Computed values

MnS2 (Fd-3m); r2SCAN+rVV10 (remark: the magnetic order is undecided); maximum magnetic moment on an individual atom: 3.01 Bohr magnetons; net magnetization: 0.64 T; abs(P(E_F)): 38 %; ferromagnetic stabilization energy relative to the lowest competing magnetic order: 2 meV per magnetic atom; vs expt.: MnS2 (pyrite, Pa-3): ordered moment = 5 μB (for Mn)
ordered K1.5Li0.5O (No. 72); DFT-HSE06; magnetic moment per atom: 0.00 μB/atom
ThMnC2 (No. 38); DFT-r2SCAN; mass density: 9.22 g/cm3; energy relative to competing phases: 18 meV/atom; cohesive energy: 6.40 eV/atom; total DOS at the Fermi energy: 0.12 per eV per atom
CrSCl (No. 162); r2SCAN+rVV10; magnetic moment per atom: 0.00 μB/atom
MnNb4N5 (No. 166); DFT-r2SCAN; E_form: -1.18 eV/atom
BaCoS2 (Cmcm); DFT-r2SCAN; E_form: -1.46 eV/atom
CsYBr3 (No. 194); DFT-HSE06; computed minimum vertical gap between the valence and conduction bands: 0.35 eV
WRe2B6 (Cmcm); DFT-r2SCAN; cohesive energy: 7.10 eV/atom; total DOS at the Fermi energy: 0.28 per eV per atom
MoIBr3 (P-1); r2SCAN+rVV10; maximum magnetic moment on an individual atom: 1.88 Bohr magnetons; net magnetization: 0.00 T; ferromagnetic stabilization energy relative to the lowest competing magnetic order: -118 meV per magnetic atom
LiCa2In (No. 225); DFT-r2SCAN; magnetic moment per atom: 0.00 μB/atom
TcMnAs (No. 189), double counting: fixed, kelvin: 600; PBEsol+DMFT at 600 K with a fixed double counting; proportion of states on the magnetic ions at the poorer edge of the DMFT band gap, defined as 0 if the gap is absent or set by a broad band: 0.0 %
Hf3Ge2 (No. 127); DFT-r2SCAN; V/N: 18.8 Å³ per atom
ordered Mn2Sb0.5As0.5 (No. 99); DFT-r2SCAN; magnetic moment per atom: 0.00 μB/atom
LaAu2 (No. 191); DFT-r2SCAN; E_form: -0.89 eV/atom
Fe3Co (P4/mmm); DFT-PBE; V/N: 11.5 Å³ per atom
Li2Mg(CO3)2 (No. 147); PBE0; magnetic moment per atom: 0.00 μB/atom